PtNi3Ge2Si2 (space group Pm), under uniaxial strain of +1% in the [001] direction by MACE-MPA-0 (machine-learned potential) → cell volume per atom 13.8 Å3/atom
ordered ZnSe0.8Te0.2 (space group I-4m2), (100) in-plane biaxial strain of -1% by DFT (PBE) → cell volume per atom 24.4 Å3/atom